Calculated properties

YPd5Ge2 (No. 71) was studied in PET-OMat-S (machine-learned potential), where its lowest Γ-point phonon frequency excluding acoustic modes (imaginary reported as negative) equals 48.53 cm-1.

B2 HfRu (Pm-3m) (+3% uniaxial strain along [111], other dimensions held) was studied in r2SCAN, where its lowest Γ-point phonon frequency excluding acoustic modes (imaginary reported as negative) equals 150.4 cm-1.

Within PBEsol, TaW2Co (No. 225) (remark: not the ground state) is found to have a lowest Γ-point phonon frequency excluding acoustic modes (imaginary reported as negative) of 123.5 cm-1.

Y2CoCu (P4/mmm) was studied in PBEsol (remark: not the ground state), where its lowest Γ-point phonon frequency excluding acoustic modes (imaginary reported as negative) equals 90.09 cm-1.